{"compound": "alpha-AlCaBaF7", "method": "r2SCAN meta-GGA", "mean on site force constant (Ba) [N/m]": 98, "mean on site force constant (Ca) [N/m]": 149, "mean on site force constant (Al) [N/m]": 405, "mean on site force constant (F) [N/m]": 124}
{"compound": "Al2SbAs", "space_group": "I-42d", "method": "r²SCAN+rVV10", "mean on site force constant (Al) [N/m]": 146, "mean on site force constant (Sb) [N/m]": 157, "mean on site force constant (As) [N/m]": 167}
{"compound": "cadmium thiochromite thiospinel", "method": "r2SCAN meta-GGA", "mean on site force constant (Cd) [N/m]": 106, "mean on site force constant (Cr) [N/m]": 190, "mean on site force constant (S) [N/m]": 151}
{"compound": "Fe2Fr3Cl9", "space_group": "No. 194", "method": "r²SCAN+U+rVV10", "mean on site force constant (Fr) [N/m]": 30, "mean on site force constant (Fe) [N/m]": 153, "mean on site force constant (Cl) [N/m]": 67}
{"compound": "CaIn", "space_group": "I4/mmm", "method": "r2SCAN meta-GGA", "mean on site force constant (Ca) [N/m]": 56, "mean on site force constant (In) [N/m]": 52}
{"compound": "RhU2C2", "space_group": "No. 139", "method": "r2SCAN meta-GGA", "mean on site force constant (U) [N/m]": 218, "mean on site force constant (Rh) [N/m]": 120, "mean on site force constant (C) [N/m]": 134}
{"compound": "(VO)2F4·3H2O", "space_group": "No. 15", "method": "r²SCAN+U+rVV10", "mean on site force constant (V) [N/m]": 568, "mean on site force constant (O) [N/m]": 466, "mean on site force constant (H) [N/m]": 252, "mean on site force constant (F) [N/m]": 137}
{"compound": "Li2CsBS3", "space_group": "No. 62", "method": "r2SCAN meta-GGA", "mean on site force constant (Cs) [N/m]": 20, "mean on site force constant (Li) [N/m]": 50, "mean on site force constant (B) [N/m]": 295, "mean on site force constant (S) [N/m]": 154}
{"compound": "PdBr2 (palladous bromide)", "space_group": "No. 15", "method": "r²SCAN+rVV10", "mean on site force constant (Pd) [N/m]": 182, "mean on site force constant (Br) [N/m]": 100}
{"compound": "LaPN2", "space_group": "No. 15", "method": "r2SCAN meta-GGA", "mean on site force constant (La) [N/m]": 153, "mean on site force constant (P) [N/m]": 435, "mean on site force constant (N) [N/m]": 259}
{"compound": "IrSnCa2O6", "space_group": "No. 14", "method": "r2SCAN meta-GGA", "mean on site force constant (Ca) [N/m]": 128, "mean on site force constant (Sn) [N/m]": 389, "mean on site force constant (Ir) [N/m]": 580, "mean on site force constant (O) [N/m]": 191}
{"compound": "NbBr4 (niobium(IV) bromide)", "space_group": "No. 12", "method": "r²SCAN+rVV10", "mean on site force constant (Nb) [N/m]": 236, "mean on site force constant (Br) [N/m]": 91}
{"compound": "C10H6Cl6N2Zn", "space_group": "No. 117", "method": "r²SCAN+rVV10", "mean on site force constant (Zn) [N/m]": 88, "mean on site force constant (C) [N/m]": 753, "mean on site force constant (N) [N/m]": 630, "mean on site force constant (H) [N/m]": 232, "mean on site force constant (Cl) [N/m]": 129}
{"compound": "KSbO3 (potassium metaantimonate)", "space_group": "No. 227", "method": "r2SCAN meta-GGA", "mean on site force constant (K) [N/m]": 64, "mean on site force constant (Sb) [N/m]": 551, "mean on site force constant (O) [N/m]": 222}
{"compound": "Ta2ThO7", "space_group": "No. 12", "method": "r2SCAN meta-GGA", "mean on site force constant (Th) [N/m]": 259, "mean on site force constant (Ta) [N/m]": 522, "mean on site force constant (O) [N/m]": 230}
{"compound": "kesterite copper zinc tin sulphide", "method": "r2SCAN meta-GGA", "mean on site force constant (Cu) [N/m]": 60, "mean on site force constant (Zn) [N/m]": 104, "mean on site force constant (Sn) [N/m]": 208, "mean on site force constant (S) [N/m]": 147}
{"compound": "C4H3AgN2O", "space_group": "No. 14", "method": "r²SCAN+rVV10", "mean on site force constant (Ag) [N/m]": 81, "mean on site force constant (C) [N/m]": 823, "mean on site force constant (O) [N/m]": 398, "mean on site force constant (N) [N/m]": 601, "mean on site force constant (H) [N/m]": 234}
{"compound": "C15 Co2Ta", "method": "r2SCAN meta-GGA", "mean on site force constant (Ta) [N/m]": 137, "mean on site force constant (Co) [N/m]": 200}
{"compound": "Al5Sc3O12", "space_group": "No. 230", "method": "r2SCAN meta-GGA", "mean on site force constant (Sc) [N/m]": 198, "mean on site force constant (Al) [N/m]": 424, "mean on site force constant (O) [N/m]": 272}
{"compound": "K2SbB3O8", "space_group": "P21/c", "method": "r2SCAN meta-GGA", "mean on site force constant (K) [N/m]": 48, "mean on site force constant (Sb) [N/m]": 626, "mean on site force constant (B) [N/m]": 581, "mean on site force constant (O) [N/m]": 356}
{"compound": "CuScSeS", "space_group": "C2/m", "method": "r2SCAN meta-GGA", "mean on site force constant (Cu) [N/m]": 62, "mean on site force constant (Sc) [N/m]": 119, "mean on site force constant (Se) [N/m]": 123, "mean on site force constant (S) [N/m]": 135}
{"compound": "YOF (yttrium oxide fluoride)", "space_group": "No. 14", "method": "r2SCAN meta-GGA", "mean on site force constant (Y) [N/m]": 266, "mean on site force constant (O) [N/m]": 192, "mean on site force constant (F) [N/m]": 87}
{"compound": "WNbSr2N5", "space_group": "No. 36", "method": "r2SCAN meta-GGA", "mean on site force constant (Sr) [N/m]": 113, "mean on site force constant (Nb) [N/m]": 422, "mean on site force constant (W) [N/m]": 779, "mean on site force constant (N) [N/m]": 247}
{"compound": "V2FeO6", "space_group": "No. 12", "method": "r²SCAN+U", "mean on site force constant (Fe) [N/m]": 136, "mean on site force constant (V) [N/m]": 622, "mean on site force constant (O) [N/m]": 245}
{"compound": "Sn2Ca6Ge", "space_group": "No. 189", "method": "r2SCAN meta-GGA", "mean on site force constant (Ca) [N/m]": 55, "mean on site force constant (Sn) [N/m]": 65, "mean on site force constant (Ge) [N/m]": 63}
{"compound": "CuY3O6", "space_group": "No. 2", "method": "r2SCAN meta-GGA", "mean on site force constant (Y) [N/m]": 232, "mean on site force constant (Cu) [N/m]": 384, "mean on site force constant (O) [N/m]": 184}
{"compound": "CuCrF6", "space_group": "R-3", "method": "r²SCAN+U", "mean on site force constant (Cu) [N/m]": 322, "mean on site force constant (Cr) [N/m]": 435, "mean on site force constant (F) [N/m]": 137}
{"compound": "Mn3(BO3)2", "space_group": "Pnnm", "method": "r²SCAN+U", "mean on site force constant (Mn) [N/m]": 136, "mean on site force constant (B) [N/m]": 590, "mean on site force constant (O) [N/m]": 298}
{"compound": "alpha-silver vanadium trioxide", "space_group": "No. 15", "method": "r2SCAN meta-GGA", "mean on site force constant (Ag) [N/m]": 64, "mean on site force constant (V) [N/m]": 722, "mean on site force constant (O) [N/m]": 229}
{"compound": "BeZnTe2", "space_group": "No. 8", "method": "r²SCAN+rVV10", "mean on site force constant (Zn) [N/m]": 97, "mean on site force constant (Be) [N/m]": 97, "mean on site force constant (Te) [N/m]": 136}
{"compound": "full-Heusler SnTiCo2", "method": "r2SCAN meta-GGA", "mean on site force constant (Co) [N/m]": 133, "mean on site force constant (Ti) [N/m]": 161, "mean on site force constant (Sn) [N/m]": 210}
{"compound": "YB4 (yttrium tetraboride)", "space_group": "No. 127", "method": "r2SCAN meta-GGA", "mean on site force constant (Y) [N/m]": 145, "mean on site force constant (B) [N/m]": 322}